rhombohedral BiTlF₆ (space group R3̄) | DFT-PBEsol (remark: doubtful: it relaxed to a cell whose proportions differ from the given one's by over 8%) | effective mass of electrons 0.69 m_0
rhombohedral Fe₆IrSi (space group R3̄m) | DFT-PBEsol | magnetization M 1.70 μB per atom
monoclinic CdGeP₂ (space group Cm) | r2SCAN-L (remark: doubtful: it includes the strain energy of another functional's geometry) | energy relative to the ordered I4̄2d structure 156.9 meV atom⁻¹
triclinic C₅H₉NO₆S (space group P1̄) | rVV10 | calculated smallest valence-to-conduction band gap at the same k-point 3.072 eV